Calculated properties

Crystal	Symmetry	Case	Theory	E_form [eV per atom]	measured
CaRuZnP2	P4/nmm	non-spin-polarized	DFT (r2SCAN)	-0.8	-
Mg7Zr3As4Se6	P3m1	non-spin-polarized	r²SCAN+rVV10	-1.3	-
LiLuF4	I41/a	-	PBE0	-3.9	-
TiSn2S4	Pbam	-	r²SCAN+rVV10	-0.9	-
TbSI	Pca21	-	DFT-PBE	-1.8	-
kesterite-type Cu2ZnSiS4	-	-	DFT (r2SCAN)	-0.7	-
Ni3V2S6	R-3	-	DFT (r2SCAN)	-0.8	-
TeF4	I41/amd	-	r²SCAN+rVV10	-2.0	TeF4 (P212121): formation enthalpy -1032.2 kJ/mol (298 K)
CsNb2O4	Pmm2	-	DFT (r2SCAN)	-2.6	-
Fe3(H2PO4)(PO4)(OH)5·H2O	Cm	-	r²SCAN+rVV10	-1.6	-
LiInI4	R3	-	DFT-PBE	-0.8	-
Li8ON2	R-3m	-	hybrid DFT (HSE06)	-0.8	-
MgSn4S8	F-43m	-	DFT (r2SCAN)	-0.6	-
KMn2PS	Cmcm	-	r²SCAN+rVV10	-1.0	-
CuZn2AlSe4	I-42m	-	hybrid DFT (HSE06)	-0.8	-
Fe4Co3Ga	R-3m	-	DFT-PBE	-0.1	-
CaCuF4	I4/mcm	-	DFT-PBE	-2.7	-
elpasolite Cs2NaLuF6	-	-	DFT (r2SCAN)	-3.6	-
Mg2ZnN2	P-4m2	-	DFT (r2SCAN)	-0.4	-
Tl2Cu6Zn2Te9	Immm	-	DFT (r2SCAN)	-0.2	-
Na2NiIO6	P21/c	-	r²SCAN+U	-1.0	-
Sc2Mn3Rh	P63/mmc	-	DFT (r2SCAN)	-0.4	-
Pb2S4O6(SO4)	C2	-	DFT-PBE	-1.2	-
FeNi	R-3m	-	DFT (r2SCAN)	0.0	-